Calculated properties

When the (11-20) surface of Ru5RhPt2 in P3m1 (6.8 Å film) is calculated with DFT (LDA), the workfunction is 5.03 eV.
We ran HISS+SOC on a (110) film of TaOsSb (about 13 Å thick (on the ordered crystal's own axes), with P for the outermost Sb) and found that its workfunction is 4.25 eV.
We ran optPBE-vdW on the (110) surface of NbPd3Zn2 in P4/mmm (6.0 Å film) and found that its workfunction is 4.64 eV.
We ran hybrid DFT (HSE06) on the (10-10) surface plane of hexagonal Ir-Co compound IrCo5 in No. 189 (film thickness 7.5 Å) and found that its workfunction is 4.27 eV.
We ran DFT (LDA) on the (110) surface of MgZrZn2 in Fm-3m (20.7 Å film) and found that its workfunction is 4.51 eV.
When the (10-11) surface plane of rhombohedral Ni-Ag-Sn compound Ni2AgSn4 in No. 166 (film thickness 10.9 Å) is calculated with HSE12s, the workfunction is 4.38 eV.
When the (110) surface plane of tetragonal Ru3PtGeSi3 in No. 99 (film thickness 4.2 Å) is calculated with hybrid DFT (HSE06), the workfunction is 4.95 eV.
When the (100) surface plane of tetragonal Ti3Se (titanium selenide) in No. 82 (film thickness 10.1 Å) is calculated with BEEF-vdW, the workfunction is 3.52 eV.
We ran hybrid DFT (HSE06) on the (100) surface plane of tetragonal BaPt4Si4 (barium platinum silicide) in No. 87 (film thickness 12.7 Å) and found that its workfunction is 4.17 eV.
We ran BEEF-vdW on a (100) thin film of Ca-Zn-Al compound CaZnAl (about 9 Å thick, orientation given in the ordered crystal's axes, with indium in place of the outermost aluminum) and found that its workfunction is 3.88 eV.
When the (110) surface of In3Se4 in C2/m (11.4 Å film) is calculated with HISS, the workfunction is 4.57 eV.
When the (110) surface of V4Mo5 in C2/m (11.2 Å film) is calculated with DFT (r2SCAN), the workfunction is 4.02 eV.
We ran hybrid DFT (HSE06) on the (001) surface plane of monoclinic Mg-Pd-Zn compound Mg3PdZn in No. 12 (film thickness 11.3 Å) and found that its workfunction is 3.64 eV.
When the (10-10) surface plane of hexagonal Ba-Ag-Al compound BaAg2Al in No. 194 (film thickness 11.9 Å) is calculated with r2SCAN+SOC, the workfunction is 2.83 eV.
We ran PBEsol+SOC on the (001) surface plane of rock-salt plutonium antimonide (film thickness 9.2 Å) and found that its workfunction is 3.89 eV.
When the (110) surface of RuCuAl3 in I4mm (8.8 Å film) is calculated with hybrid DFT (HSE06), the workfunction is 4.44 eV.
When the (110) surface plane of tetragonal Y-Cu-Ga compound Y5Cu4Ga in No. 123 (film thickness 7.3 Å) is calculated with hybrid DFT (HSE06), the workfunction is 3.28 eV.
When the (010) surface plane of orthorhombic Ti-In compound Ti5In in No. 38 (film thickness 5.9 Å) is calculated with DFT-PBEsol (remark: doubtful: the cells may differ in a second way, such as a distortion that only some of them made, so their differences needn't come from the stated change), the workfunction is 3.89 eV.
We ran DFT-PBEsol on a (0001) thin film of Li2NiO2 (lithium nickel oxide) (thickness of about 10 Å, with substitution of the outermost Li by Na) and found that its workfunction is 3.06 eV.
When the (11-20) surface plane of rhombohedral Si4C3Sn in No. 160 (film thickness 6.6 Å) is calculated with DFT (r2SCAN), the workfunction is 4.80 eV.
When the (110) surface plane of cubic V-Ru-Ir-Ga compound VRuIrGa in No. 216 (film thickness 6.4 Å) is calculated with DFT-PBEsol, the workfunction is 4.81 eV.
When the (10-10) surface plane of hexagonal Ce-Sn compound CeSn in No. 194 (film thickness 7.5 Å) is calculated with BEEF-vdW, the workfunction is 4.24 eV.
When the (100) surface plane of monoclinic Au-Ga-Sn compound Au8Ga3Sn2 in No. 12 (film thickness 20.0 Å) is calculated with DFT (r2SCAN), the workfunction is 4.52 eV.
When the (001) surface plane of tetragonal Sr-Ag compound Sr4Ag in No. 87 (film thickness 6.0 Å) is calculated with hybrid DFT (HSE06), the workfunction is 2.77 eV.